With r²SCAN, we obtain for an O atom (bonded to 1 Ga and 2 Zn; 3.06 Å from the defect) at an O vacancy (charge 0; the missing O was bonded to 3 In; nearest metals In at 1.9 Å, In at 2.0 Å, In at 2.1 Å, Zn at 2.9 Å and Ga at 3.4 Å) in amorphous phase of InGaZnO₄ (3 K/ps quench) (remark: not checked against measurements; a learned potential made the glass; with the core hole its sign may differ) an O 1s BE shift (initial state only) vs. mean O BE of the defect-free film of -0.18 eV and an O 1s binding energy shift without final-state effects, relative to the same atom in the absence of the defect of 0.11 eV.